First-principles data

Calculations on BeCo [Pm$\bar{3}$m, #221] with r2SCAN meta-GGA yield a states at the Fermi level per eV per atom of its element (Co 3d) of 1.53.

With r2SCAN meta-GGA, we obtain for In$_3$Sr$_3$Ba [R$\bar{3}$m, #166] a states at the Fermi level per eV per atom of its element (Ba 5d) of 0.66, a states at the Fermi level per eV per atom of its element (Sr 4d) of 0.42, a states at the Fermi level per eV per atom of its element (In 5s) of 0.037 and a states at the Fermi level per eV per atom of its element (In 5p) of 1.05.

With r2SCAN meta-GGA, we obtain for AuPd$_5$Ca$_8$ [I$\bar{4}$, #82] a states at the Fermi level per eV per atom of its element (Ca 3d) of 0.34, a states at the Fermi level per eV per atom of its element (Pd 4d) of 0.057 and a states at the Fermi level per eV per atom of its element (Au 5d) of 0.024.

Calculations on In$_6$Au$_2$Pt [Immm, #71] with r2SCAN meta-GGA yield a states at the Fermi level per eV per atom of its element (Pt 5d) of 0.18, a states at the Fermi level per eV per atom of its element (Au 5d) of 0.059, a states at the Fermi level per eV per atom of its element (In 5s) of 0.072 and a states at the Fermi level per eV per atom of its element (In 5p) of 0.30.

With r2SCAN meta-GGA, we obtain for Sn$_4$CoMn [I422, #97] a states at the Fermi level per eV per atom of its element (Mn 3d) of 0.36, a states at the Fermi level per eV per atom of its element (Co 3d) of 0.41, a states at the Fermi level per eV per atom of its element (Sn 5s) of 0.053 and a states at the Fermi level per eV per atom of its element (Sn 5p) of 0.12.

Calculations on Pt$_2$CaSi$_2$ [P4/nmm, #129] with r2SCAN meta-GGA yield a states at the Fermi level per eV per atom of its element (Ca 3d) of 0.33, a states at the Fermi level per eV per atom of its element (Pt 5d) of 0.33 and a states at the Fermi level per eV per atom of its element (Si 3p) of 0.38.

Calculations on CaLa2MgO [P4/mmm] with r2SCAN+rVV10 yield a states at the Fermi level per eV per atom of its element (Ca 3d) of 0.48, a states at the Fermi level per eV per atom of its element (La 5d) of 1.31, a states at the Fermi level per eV per atom of its element (La 4f) of 0.090 and a states at the Fermi level per eV per atom of its element (O 2p) of 0.028.

With r2SCAN meta-GGA, we obtain for TlSc$_2$P [R$\bar{3}$m, #166] a states at the Fermi level per eV per atom of its element (Sc 3d) of 0.74, a states at the Fermi level per eV per atom of its element (Tl 6s) of 0.025, a states at the Fermi level per eV per atom of its element (Tl 6p) of 0.45 and a states at the Fermi level per eV per atom of its element (P 3p) of 0.045.

With r2SCAN meta-GGA, we obtain for GaNiV$_6$ [Pm$\bar{3}$, #200] a states at the Fermi level per eV per atom of its element (V 3d) of 1.15, a states at the Fermi level per eV per atom of its element (Ni 3d) of 0.56, a states at the Fermi level per eV per atom of its element (Ga 4s) of 0.026 and a states at the Fermi level per eV per atom of its element (Ga 4p) of 0.19.

Calculations on AlAuHf$_2$ [P4/mmm, #123] with r2SCAN meta-GGA yield a states at the Fermi level per eV per atom of its element (Hf 5d) of 1.20, a states at the Fermi level per eV per atom of its element (Au 5d) of 0.13 and a states at the Fermi level per eV per atom of its element (Al 3p) of 0.16.

With r2SCAN meta-GGA, we obtain for Sr4Ag3Al [Pmm2] a states at the Fermi level per eV per atom of its element (Sr 4d) of 0.74, a states at the Fermi level per eV per atom of its element (Ag 4d) of 0.038 and a states at the Fermi level per eV per atom of its element (Al 3p) of 1.34.

With r2SCAN meta-GGA, we obtain for PdCa$_2$SrN [P4/mmm, #123] a states at the Fermi level per eV per atom of its element (Sr 4d) of 0.48, a states at the Fermi level per eV per atom of its element (Ca 3d) of 0.31, a states at the Fermi level per eV per atom of its element (Pd 4d) of 0.058 and a states at the Fermi level per eV per atom of its element (N 2p) of 0.14.